Compound	Space group	Theory	Result
Ce4NpS10	I4/m, #87	r2SCAN	net magnetization 0.00 μB per atom
SrTi2As2O	P4/mmm	r2SCAN	volume dependence of the magnetic moment, ∂ln m/∂ln V 2.65; bulk modulus B 70.0 GPa
Au2Ba8NPd	Cmmm, #65	r2SCAN	V/N 43.0 Å³/atom
Y6C3OS2	C2/m	r2SCAN	number of electrons in occupied 3p states per S atom 4.7; S 3p-band center vs. E_F (occupied states) -3.98 eV
Zr3NiPt2ZnGa2	Amm2	r2SCAN	lightness (L*) 79; CIELAB a* 2; CIELAB b* (+ yellow, − blue) 2; colour coordinate C* (CIELAB) 3
O8S2Ti	R3, #146	r2SCAN	r2SCAN band gap before spin-orbit correction 2.77 eV
NbO4Ti	Cmmm, #65	r²SCAN+U	Ti–O nearest-neighbor distance 1.99 Å; Nb–O nearest-neighbor distance 2.00 Å
chalcopyrite AgGaSe2	I-42d, #122	r2SCAN	mean Bader basin volume V_Bader of Ag 23.5 Å³; mean Bader basin volume V_Bader of Ga 14.8 Å³; mean Bader basin volume V_Bader of Se 30.6 Å³